Simulation summary

1. HfTa5C6 [P4/mmm]: DFT (r2SCAN) a-axis lattice constant 3.176 Å, lattice parameter c 13.44 Å
2. A15 Ta3Au, vanadium substitutional on tantalum, 1-in-24 replacement: DFT (r2SCAN) a-axis lattice constant 5.199 Å, ⟨dNN⟩ (dopant site, 14-fold coordination) 3.003 Å, per-atom volume change ΔV/V0 -0.683 %
3. Sr2Zn3O5, (010) surface slab, thickness t ≈ 8 Å (ordered-cell indices): DFT-PBEsol a-axis lattice constant 3.339 Å, cell parameter along the b axis 18.23 Å, ⟨dNN⟩ 2.041 Å, separation of the outermost nuclei along the surface normal 6.702 Å
4. tilasite (CaMgAsO4F), P_O defect (3-fold site), doped with 4.17% phosphorus: hybrid DFT (HSE06) a-axis lattice constant 6.767 Å, cell parameter along the b axis 9.008 Å, lattice parameter c 7.192 Å, d_avg (doped site to nearest atom) 2.185 Å, per-atom volume change ΔV/V0 2.910 %
5. Y2NiZnO6 [R-3]: hybrid DFT (HSE06) a-axis lattice constant 5.429 Å, lattice parameter c 12.59 Å, ρ 6.170 g/cc, ⟨dNN⟩ 1.946 Å, minimum distance between any two atoms 1.851 Å
6. Ti2CoCu [Fm-3m]: DFT (r2SCAN) a-axis lattice constant 6.002 Å
7. Sc3In3Al2N8 [P3m1]: DFT (r2SCAN) a-axis lattice constant 6.866 Å, lattice parameter c 5.366 Å
8. ordered Pb3SnSe3.5Te0.5 [Pm]: DFT (r2SCAN) a-axis lattice constant 10.71 Å, cell parameter along the b axis 4.371 Å, lattice parameter c 10.82 Å
9. Ba2Au4In3Sb [C222], Cd substituting for In (5-fold site), 1 in 9: DFT (r2SCAN) a-axis lattice constant 7.040 Å, cell parameter along the b axis 7.035 Å, lattice parameter c 10.77 Å, ⟨dNN⟩ (dopant site, 5-fold coordination) 2.796 Å, per-atom volume change ΔV/V0 0.099 %
10. TiSn4Se10 [P-3m1], Sb substituting for Se (site 3 of 5), 10% Sb: r2SCAN+D3(BJ) a-axis lattice constant 3.769 Å, lattice parameter c 31.63 Å, ⟨dNN⟩ (dopant site, 3-fold coordination) 2.847 Å, per-atom volume change ΔV/V0 1.792 %
11. K2BaBiH [P2/m], Cs_Ba defect, 1-in-6 replacement: DFT (r2SCAN) a-axis lattice constant 5.324 Å, cell parameter along the b axis 5.331 Å, lattice parameter c 5.817 Å, ⟨dNN⟩ (dopant site, 2-fold coordination) 3.180 Å, per-atom volume change ΔV/V0 1.798 %
12. MgScTiS4 [Imma], F_S defect (next to 1 Mg, 1 Sc and 2 Ti), doped with 12.5% fluorine: DFT (r2SCAN) a-axis lattice constant 7.501 Å, cell parameter along the b axis 7.479 Å, lattice parameter c 10.23 Å, ⟨dNN⟩ (dopant site, 4-fold coordination) 2.649 Å, per-atom volume change ΔV/V0 -1.397 %
13. TiAlN2 [P3m1]: DFT-PBEsol a-axis lattice constant 3.156 Å, lattice parameter c 5.225 Å, ρ 3.790 g/cc, ⟨dNN⟩ 1.920 Å, mean Ti–neighbor distance (4 nearest neighbors) 1.978 Å
14. Fe3Co4 [R3m]: DFT-PBEsol a-axis lattice constant 3.944 Å, lattice parameter c 16.90 Å
15. Zn4SSe2Te [Amm2]: DFT (r2SCAN) a-axis lattice constant 4.043 Å, cell parameter along the b axis 8.084 Å, lattice parameter c 11.42 Å
16. SrCa2Mg9 [R-3m]: DFT (r2SCAN) a-axis lattice constant 6.252 Å, lattice parameter c 29.83 Å